Compound	Symmetry	Functional	avg. Bader charge (Mg) [e]	avg. Bader charge (Pt) [e]	avg. Bader charge (In) [e]
Mg2Pt9In	P4/mmm	r²SCAN	1.66	-0.50	1.14